Computed values

Formula & System & Functional & Remark & Result \\
\hline
amorphous In-Ga-Zn oxide (In:Ga:Zn = 4:1:1) & O atom (bonded to 3 In and 1 Zn; 3.57 Å from the defect) at interstitial H (charge +1; as a hydroxyl; nearest metals In at 2.7 Å, Ga at 2.7 Å, In at 2.7 Å, In at 2.8 Å and In at 2.9 Å) & LAK on r²SCAN geometries & such values missed their lab check; a learned potential made the glass & ¹⁷O quadrupole coupling C_Q (eQV_zz/h) -1.57 MHz \\
amorphous InGaZnO_x (In/Ga/Zn molar ratio 2/1/1) & O atom (bonded to 2 Ga and 2 Zn; 3.06 Å from the defect) at interstitial H (charge -1; as a hydroxyl; nearest metals Ga at 2.3 Å, Ga at 2.4 Å, Zn at 2.6 Å, Zn at 2.6 Å and Zn at 2.6 Å) & r²SCAN & such values missed their lab check; a learned potential made the glass; it may ionize in a larger cell; metals trap two of the electrons, and in HSE06 such forms are almost never as stable as charge +1 & ¹⁷O quadrupole coupling C_Q (eQV_zz/h) 2.24 MHz; η (EFG) 0.67 \\
amorphous InGaZnO4 (cooled at 3 K/ps) & O atom (bonded to 3 In; 2.21 Å from the defect) at interstitial H (charge +1; as a hydroxyl; nearest metals Zn at 2.4 Å, In at 2.6 Å, In at 2.7 Å, In at 2.8 Å and In at 2.8 Å) & r²SCAN & such values missed their lab check; a learned potential made the glass & ¹⁷O quadrupole coupling C_Q (eQV_zz/h) 4.26 MHz; η (EFG) 0.31 \\
amorphous In-Zn oxide (In:Zn = 1:1) & O atom (bonded to 2 In and 2 Zn; 2.84 Å from the defect) at interstitial H (charge -1; as H on metal; nearest metals Zn at 1.8 Å, In at 1.9 Å, Zn at 2.0 Å, Zn at 3.0 Å and In at 3.1 Å) & HSE06 on r²SCAN geometries & such values missed their lab check; a learned potential made the glass; it may ionize in a larger cell; usually not the lowest form at this charge & ¹⁷O quadrupole coupling C_Q (eQV_zz/h) 2.58 MHz \\
amorphous InGaZnO_x (In/Ga/Zn molar ratio 5/1/6) & O atom (bonded to 1 In and 3 Zn; 3.38 Å from the defect) at an O vacancy (charge 0; the missing O was bonded to 2 In, 1 Ga and 1 Zn; nearest metals Ga at 1.6 Å, In at 1.8 Å, Zn at 2.3 Å, In at 2.7 Å and In at 3.5 Å) & LAK on r²SCAN geometries & such values missed their lab check; a learned potential made the glass; the sign means little, as η is near 1 & ¹⁷O quadrupole coupling C_Q (eQV_zz/h) 1.06 MHz \\
amorphous In-Zn oxide (In:Zn = 1:5) & O atom (bonded to 1 In and 3 Zn; 3.59 Å from the defect) at an O vacancy (charge 0; the missing O was bonded to 3 In and 2 Zn; nearest metals In at 1.5 Å, Zn at 2.2 Å, Zn at 2.3 Å, In at 2.6 Å and In at 2.6 Å) & LAK on r²SCAN geometries & such values missed their lab check; a learned potential made the glass & ¹⁷O quadrupole coupling C_Q (eQV_zz/h) -2.67 MHz \\
Ga-Zn-O in the amorphous phase (Ga:Zn at. ratio 5:1) & O atom (bonded to 3 Ga; 2.98 Å from the defect) at interstitial H (charge -1; as a hydroxyl; nearest metals Ga at 2.3 Å, Zn at 2.4 Å, Ga at 2.5 Å, Ga at 2.6 Å and Ga at 2.7 Å) & HSE06 on r²SCAN geometries & such values missed their lab check; a learned potential made the glass; metals trap two of the electrons, and in HSE06 such forms are almost never as stable as charge +1; includes a lasting rearrangement of the glass & ¹⁷O quadrupole coupling C_Q (eQV_zz/h) 3.97 MHz \\
amorphous In-Ga-Zn oxide (In:Ga:Zn = 1:1:4) & O atom (bonded to 1 In, 1 Ga and 2 Zn; 2.86 Å from the defect) at an O vacancy (charge 0; the missing O was bonded to 1 In, 1 Ga and 1 Zn; nearest metals In at 1.1 Å, Zn at 1.8 Å, Ga at 2.9 Å, Zn at 3.1 Å and Zn at 3.3 Å) & LAK on r²SCAN geometries & such values missed their lab check; a learned potential made the glass & ¹⁷O quadrupole coupling C_Q (eQV_zz/h) -2.87 MHz \\
amorphous InGaZnO_x (In/Ga/Zn molar ratio 1/2/1) & O atom (bonded to 2 In, 1 Ga and 1 Zn; 2.85 Å from the defect) at interstitial H (charge -1; as H on metal; nearest metals Zn at 1.6 Å, In at 2.2 Å, Ga at 2.2 Å, Ga at 3.3 Å and Zn at 3.6 Å) & r²SCAN & such values missed their lab check; a learned potential made the glass; usually not the lowest form at this charge; includes a lasting rearrangement of the glass; the sign means little, as η is near 1 & ¹⁷O quadrupole coupling C_Q (eQV_zz/h) -2.51 MHz; η (EFG) 0.97 \\
amorphous InGaZnO_x (In/Ga/Zn molar ratio 2/1/2) & O atom (bonded to 1 Ga and 3 Zn; 3.37 Å from the defect) at an O vacancy (charge 0; the missing O was bonded to 2 In and 2 Zn; nearest metals Zn at 1.6 Å, Zn at 1.7 Å, In at 1.9 Å, In at 2.6 Å and Ga at 3.4 Å) & LAK on r²SCAN geometries & such values missed their lab check; a learned potential made the glass & ¹⁷O quadrupole coupling C_Q (eQV_zz/h) -1.88 MHz \\
In-Zn-O in the amorphous phase (In:Zn at. ratio 1:3) & O atom (bonded to 4 Zn at 1.90 to 2.12 Å), defect-free, melt-quenched sample 3 & LAK on r²SCAN geometries & such values missed their lab check; a learned potential made the glass & ¹⁷O quadrupole coupling C_Q (eQV_zz/h) -2.06 MHz \\
In-Ga-O in the amorphous phase (In:Ga at. ratio 2:1) & O atom (bonded to 2 In and 1 Ga; 3.67 Å from the defect) at interstitial H (charge +1; as a hydroxyl; nearest metals Ga at 2.4 Å, In at 2.4 Å, Ga at 2.6 Å, Ga at 2.6 Å and In at 2.8 Å) & r²SCAN & such values missed their lab check; a learned potential made the glass; includes a lasting rearrangement of the glass & ¹⁷O quadrupole coupling C_Q (eQV_zz/h) 5.55 MHz; η (EFG) 0.19 \\
amorphous InGaZnO_x (In/Ga/Zn molar ratio 1/3/2) & O atom (bonded to 2 In and 1 Ga; 3.40 Å from the defect) at interstitial H (charge -1; as a hydroxyl; nearest metals Zn at 2.6 Å, Ga at 2.6 Å, Ga at 2.7 Å, In at 3.3 Å and In at 3.3 Å) & HSE06 on r²SCAN geometries & such values missed their lab check; a learned potential made the glass; metals trap two of the electrons, and in HSE06 such forms are almost never as stable as charge +1 & ¹⁷O quadrupole coupling C_Q (eQV_zz/h) 3.92 MHz \\
amorphous In-Ga-Zn oxide (In:Ga:Zn = 2:2:1) & O atom (bonded to 2 In and 1 Zn; to 3 In and 1 Zn without the defect; 1.81 Å from the defect) at interstitial H (charge -1; as a hydroxyl; nearest metals In at 2.5 Å, Zn at 2.5 Å, In at 2.9 Å, Zn at 3.0 Å and In at 3.2 Å) & r²SCAN & such values missed their lab check; a learned potential made the glass; metals trap two of the electrons, and in HSE06 such forms are almost never as stable as charge +1; includes a lasting rearrangement of the glass & ¹⁷O quadrupole coupling C_Q (eQV_zz/h) -3.43 MHz; η (EFG) 0.69 \\
amorphous InGaZnO_x (In/Ga/Zn molar ratio 1/1/2) & O atom (bonded to 2 In and 2 Zn; 2.83 Å from the defect) at an O vacancy holding one H (charge -1; as H on metal; the missing O was bonded to 1 In, 1 Ga and 2 Zn; nearest metals Zn at 1.9 Å, Zn at 1.9 Å, In at 2.5 Å, Ga at 2.9 Å and In at 3.4 Å) & HSE06 on r²SCAN geometries & such values missed their lab check; a learned potential made the glass; it may ionize in a larger cell; metals trap two of the electrons, and in HSE06 such forms are almost never as stable as charge +1; includes a lasting rearrangement of the glass & ¹⁷O quadrupole coupling C_Q (eQV_zz/h) -1.71 MHz \\
amorphous-phase In$_{2}$O$_{3}$ & O atom (bonded to 4 In at 2.08 to 2.29 Å), defect-free, melt-quenched sample 4 & r²SCAN with semicore states & such values missed their lab check; a learned potential made the glass & ¹⁷O quadrupole coupling C_Q (eQV_zz/h) -2.80 MHz \\
In-Ga-O in the amorphous phase (In:Ga at. ratio 1:5) & O atom (bonded to 2 In and 2 Ga; 3.18 Å from the defect) at an O vacancy (charge +2; the missing O was bonded to 3 Ga; nearest metals Ga at 1.7 Å, Ga at 2.1 Å, Ga at 2.2 Å, Ga at 2.4 Å and Ga at 3.2 Å) & LAK on r²SCAN geometries & such values missed their lab check; a learned potential made the glass & ¹⁷O quadrupole coupling C_Q (eQV_zz/h) 1.81 MHz \\
amorphous In-Ga-Zn oxide (In:Ga:Zn = 5:1:3) & O atom (bonded to 2 In and 2 Zn; to 3 In and 1 Zn without the defect; 1.59 Å from the defect) at an O vacancy holding one H (charge +1; as H on metal; the missing O was bonded to 3 In and 1 Zn; nearest metals Zn at 1.6 Å, In at 2.1 Å, In at 2.6 Å, Zn at 3.0 Å and In at 3.0 Å) & r²SCAN & such values missed their lab check; a learned potential made the glass & ¹⁷O quadrupole coupling C_Q (eQV_zz/h) 4.14 MHz; η (EFG) 0.84 \\
amorphous In-Ga-Zn oxide (In:Ga:Zn = 2:3:1) & O atom (bonded to 1 In, 1 Ga and 1 Zn; 2.74 Å from the defect) at an O vacancy (charge +2; the missing O was bonded to 1 In, 2 Ga and 1 Zn; nearest metals Ga at 1.9 Å, Ga at 2.2 Å, Zn at 2.3 Å, In at 2.7 Å and Ga at 3.0 Å) & HSE06 on r²SCAN geometries & such values missed their lab check; a learned potential made the glass & ¹⁷O quadrupole coupling C_Q (eQV_zz/h) 6.15 MHz \\
In-Ga-O in the amorphous phase (In:Ga at. ratio 3:1) & O atom (bonded to 1 In and 2 Ga; to 2 In and 1 Ga without the defect; 2.91 Å from the defect) at an O vacancy holding one H (charge -1; as H on metal; the missing O was bonded to 3 In and 1 Ga; nearest metals In at 2.1 Å, Ga at 2.2 Å, In at 2.5 Å, In at 2.7 Å and In at 3.7 Å) & r²SCAN & such values missed their lab check; a learned potential made the glass; it may ionize in a larger cell; metals trap two of the electrons, and in HSE06 such forms are almost never as stable as charge +1 & ¹⁷O quadrupole coupling C_Q (eQV_zz/h) 4.11 MHz; η (EFG) 0.51 \\
amorphous In-Ga-Zn oxide (In:Ga:Zn = 3:1:2) & O atom (bonded to 1 In and 3 Zn; 3.29 Å from the defect) at interstitial H (charge -1; as H on metal; nearest metals Ga at 1.6 Å, Zn at 2.1 Å, In at 3.1 Å, Zn at 3.2 Å and In at 3.3 Å) & HSE06 on r²SCAN geometries & such values missed their lab check; a learned potential made the glass; usually not the lowest form at this charge; includes a lasting rearrangement of the glass & ¹⁷O quadrupole coupling C_Q (eQV_zz/h) -1.56 MHz \\
amorphous InGaZnO_x (In/Ga/Zn molar ratio 4/2/3) & O atom (bonded to 3 In and 1 Zn; to 2 In and 1 Zn without the defect; 3.45 Å from the defect) at an O vacancy (charge +2; the missing O was bonded to 2 In and 1 Zn; nearest metals Zn at 2.0 Å, In at 2.4 Å, In at 2.6 Å, In at 3.1 Å and Zn at 3.1 Å) & LAK on r²SCAN geometries & such values missed their lab check; a learned potential made the glass & ¹⁷O quadrupole coupling C_Q (eQV_zz/h) -2.51 MHz \\
amorphous Ga2O3 & O atom (bonded to 3 Ga; 3.05 Å from the defect) at an O vacancy (charge +2; the missing O was bonded to 3 Ga; nearest metals Ga at 1.9 Å, Ga at 2.1 Å, Ga at 2.3 Å, Ga at 3.0 Å and Ga at 3.1 Å) & LAK on r²SCAN geometries & such values missed their lab check; a learned potential made the glass; includes a lasting rearrangement of the glass & ¹⁷O quadrupole coupling C_Q (eQV_zz/h) 5.90 MHz \\
amorphous InGaZnO_x (In/Ga/Zn molar ratio 10/1/1) & O atom (bonded to 2 In, 1 Ga and 1 Zn; 3.91 Å from the defect) at interstitial H (charge +1; as a hydroxyl; nearest metals In at 2.5 Å, In at 2.7 Å, Ga at 2.7 Å, In at 2.8 Å and In at 2.9 Å) & r²SCAN & such values missed their lab check; a learned potential made the glass; includes a lasting rearrangement of the glass & ¹⁷O quadrupole coupling C_Q (eQV_zz/h) 2.10 MHz; η (EFG) 0.68 \\
amorphous In-Zn oxide (In:Zn = 1:2) & O atom (bonded to 2 In and 1 Zn; 3.71 Å from the defect) at an O vacancy holding one H (charge +1; as H on metal; the missing O was bonded to 3 In and 1 Zn; nearest metals Zn at 2.1 Å, In at 2.1 Å, In at 2.6 Å, In at 3.1 Å and In at 3.2 Å) & LAK on r²SCAN geometries & such values missed their lab check; a learned potential made the glass & ¹⁷O quadrupole coupling C_Q (eQV_zz/h) 3.83 MHz \\
In-Ga-O in the amorphous phase (In:Ga at. ratio 1:2) & O atom (bonded to 2 In and 1 Ga; to 3 In and 1 Ga without the defect; 2.10 Å from the defect) at interstitial H (charge -1; as a hydroxyl; nearest metals Ga at 2.4 Å, In at 2.5 Å, In at 2.8 Å, Ga at 2.9 Å and Ga at 3.0 Å) & HSE06 on r²SCAN geometries & such values missed their lab check; a learned potential made the glass; it may ionize in a larger cell; metals trap two of the electrons, and in HSE06 such forms are almost never as stable as charge +1 & ¹⁷O quadrupole coupling C_Q (eQV_zz/h) 2.60 MHz \\
amorphous In-Ga oxide (In:Ga = 1:1) & O atom (bonded to 3 Ga; 3.94 Å from the defect) at interstitial H (charge -1; as H on metal; nearest metals In at 1.8 Å, Ga at 2.1 Å, In at 2.3 Å, Ga at 3.3 Å and In at 3.4 Å) & r²SCAN & such values missed their lab check; a learned potential made the glass; usually not the lowest form at this charge & ¹⁷O quadrupole coupling C_Q (eQV_zz/h) 5.77 MHz; η (EFG) 0.40 \\